Computed values

Within DFT-r2SCAN, NiAs-type palladium antimonide (r2SCAN structure) is found to have a mean Fermi velocity v_F of 9.82 ×10⁵ m/s.
Pt(MeCp)Me3 adsorbed on bare TiN(111), ending in Ti (coverage 1.08 per nm², intact) was studied in r2SCAN+rVV10 (remark: partly dissociated, with a bond stretched by over 18%; the slab's magnetism is unchecked; the slab's magnetism is probably much exaggerated; at best metastable, as a reacted form is lower in r2SCAN+rVV10), where its E_def,surf equals 0.22 eV, its energy cost of distorting the adsorbate from its free geometry to its adsorbed geometry equals 5.75 eV, its interaction energy of the deformed adsorbate and surface equals -8.77 eV and its non-local van der Waals contribution to the adsorption energy equals -0.76 eV.
An O atom (bonded to 4 In; 3.86 Å from the defect) at interstitial H (charge -1; as a hydroxyl; nearest metals In at 2.6 Å, In at 2.6 Å, In at 2.6 Å, In at 2.8 Å and In at 3.1 Å) in amorphous In-Ga oxide (In:Ga = 3:1) was studied in LAK on r2SCAN geometries (remark: such values missed their lab check; a learned potential made the glass; it may ionize in a larger cell; metals trap two of the electrons, and in HSE06 such forms are almost never as stable as charge +1; includes a lasting rearrangement of the glass), where its ¹⁷O C_Q equals 1.55 MHz.
atomic N adsorbed on amorphous SiO2 with 4.1 Si-CH3 per nm² (coverage 0.69 per nm²) was studied in RPBE-D3//r2SCAN+rVV10 (remark: not checked against measurements; one small patch, and a learned potential made the glass; at best metastable, as a reacted form is lower in r2SCAN+rVV10; a bond of the surface opens), where its ΔE_ads (negative means binding) equals -1.14 eV and its energy of adsorption from half an isolated N2 molecule equals 3.92 eV.
Within HSE06 on r2SCAN geometries, an In atom (bonded to 6 O; to 5 O without the defect; 3.19 Å from the defect) at an O vacancy holding one H (charge +1; as H on metal; the missing O was bonded to 2 In and 1 Zn; nearest metals In at 1.9 Å, In at 2.0 Å, In at 3.2 Å, Zn at 3.4 Å and In at 3.4 Å) in low-density non-crystalline InGaZnO4 (mass density 5.53 g/cm³) (remark: such values missed their lab check, which had only other elements; a learned potential made the glass; includes a lasting rearrangement of the glass) is found to have a quadrupole coupling constant C_Q of ¹¹⁵In of -420 MHz.
Within ωB97M-V/SMD//B3LYP-D4, the aqueous oxidation of the Si-Si bond of Si(BH3⁻)(SiH3)(OH)-SiH3 (a cluster model of silicon with boron) by H2O2 (3 further explicit waters, etchant at 1 mol/L, one-step oxidation) (remark: this method missed its lab check) is found to have a gas-phase electronic energy component of the Gibbs free energy of activation at 25 °C of -17.0 kJ/mol, a contribution of implicit solvation to the free energy of activation at 25 °C of 91.8 kJ/mol, a zero-point component ΔE_ZPE of the Gibbs activation energy at 25 °C of 2.0 kJ/mol, a thermal enthalpy contribution to ΔG‡ at 25 °C of -0.5 kJ/mol and a −TΔS contribution to ΔG‡ at 25 °C of 53.6 kJ/mol.
the gas-phase ion-pair formation e⁻ + tBuCOOH → CH3C(CH2)(CH3)C(O)OH⁺ (rearranged) + H⁻ + e⁻ (parent molecule: pivalic acid) was studied in PBE0-D3(BJ)//ωB97X-D3(BJ) (remark: not checked against measurements), where its thermochemical threshold E_th(0 K) equals 10.24 eV.
A substitutional Cr impurity at the Si site (Cr_Si) in 4H-silicon carbide (4H polytype, charge +1, spin 1/2, on the hexagonal site of Si, about C1 symmetry, nucleus: C with 1 Cr at 1.89 Å and 3 Si at 1.90 to 1.92 Å, 1.89 Å from the atom with the most spin, mean of 3 alike) was studied in DFT-HSE06, where its isotropic ¹³C hyperfine coupling constant equals -29.0 MHz, its anisotropic ¹³C HFC A_aniso (A∥ = A_iso + 2A_aniso) equals 2.63 MHz, its integrated spin magnetization in the atom's Voronoi volume equals -0.059 electrons, its s contribution to the site's PAW-sphere spin magnetisation equals -0.005 electrons and its PAW-sphere p spin population of the atom equals -0.044 electrons.
Within DFT-PBEsol, Zn/F co-substituted anatase TiO2 with 1 Zn on the Ti sublattice and 2 F on the O sublattice per 8 f.u. (lowest arrangement found, stress-free, space group P-42m, the ideal anatase cell's axes a ≤ b, single domain at 0 K and fixed strain) (remark: the same calculation in r2SCAN+rVV10 missed its lab check) is found to have a b-axis large-signal dielectric constant κ for a ±1 MV/cm field swing of 60.0, a P_ind along b at 1 MV/cm of 5.22 μC/cm² and a volumetric capacitive energy density at 1 MV cm⁻¹ along b of 2.55 J/cm³.
A substitutional Co impurity (Co_Si) in c-silicon was studied in DFT-HSE06 (remark: this method missed its lab check on levels), where its ZPL (h⁺ capture at q = -1) equals 0.77 eV, its d_FC (hole capture, initial charge state -1) equals 0.15 eV, its mean energy of the phonons coupled to hole capture by a centre of charge -1 equals 38 meV, its lower bound to the Huang-Rhys S factor for hole capture at a centre in charge state -1 equals 3.9, its ΔE_b (classical, nonradiative hole capture, q = -1) equals 0.65 eV and its PL band maximum ħω_max for radiative capture of a VBM hole in charge state -1 equals 0.62 eV.
Within scalar-relativistic PBE0, an isolated pair of neutral Sc and Ga atoms (lowest electronic state found, relative to the separate atoms) (remark: not checked against measurements) is found to have a two-body interaction energy at 0.5 Å separation of 1164.4 eV, a two-body interaction energy at 0.6 Å separation of 621.4 eV, a two-body interaction energy at 0.7 Å separation of 362.3 eV, a two-body interaction energy at 0.8 Å separation of 226.6 eV, a two-body interaction energy at 0.9 Å separation of 147.1 eV and a two-body interaction energy at 1 Å separation of 96.76 eV.
the gas-phase reaction GaMe2(OiPr) + HF → GaMe2F + iPrOH was studied in CCSD(T)//PBE0-D3(BJ) (remark: not checked against measurements), where its reaction enthalpy ΔH_r at T = 298 K equals -28.6 kJ/mol.